Simulation summary

BeAlSiPN2 (Cc, #9) was studied in PET-OMat-S+D3(BJ) (machine-learned potential), where its bulk modulus equals 162 GPa.

Rh2AgSn (Fm-3m, #225) was studied in HSE06, where its bulk modulus equals 184 GPa.

LiCdAlS3 (Cm, #8) was studied in SevenNet-0 (machine-learned potential), where its bulk modulus equals 40 GPa.

Within PBEsol, CuAg2Al3O6 (C2/m, #12) is found to have a bulk modulus of 174 GPa.

Within PBEsol, Al5AsSb4 (Imm2, #44) is found to have a bulk modulus of 57 GPa.

Ga2TeSSe (Cc, #9) was studied in LC-ωPBE, where its bulk modulus equals 30 GPa.

MgIr2Ga (P4/mmm, #123) was studied in PBEsol, where its bulk modulus equals 207 GPa.

Pd2Ga3 (P-3m1) was studied in PBEsol, where its bulk modulus equals 122 GPa.

Within PBEsol, Sc2OSeF2 (R-3m, #166) is found to have a bulk modulus of 130 GPa.

Within PBEsol, Ni3PdSi8 (Pm-3m, #221) is found to have a bulk modulus of 151 GPa.

Within PET-OMAD-S (machine-learned potential), In3GaN2As2 (Amm2, #38) is found to have a bulk modulus of 84 GPa.

IrIn2 (Fm-3m) was studied in LDA, where its bulk modulus equals 133 GPa.

Within PET-OMat-S (machine-learned potential), Ti2AgNiAl2 (P-6m2, #187) is found to have a bulk modulus of 120 GPa.

SrMg2P2O8 (R-3) was studied in PBEsol, where its bulk modulus equals 75 GPa.

Pb2MgSnTe4 (R-3m, #166) was studied in PBEsol, where its bulk modulus equals 47 GPa.

Within LDA, BaSrSi (F-43m) is found to have a bulk modulus of 27 GPa.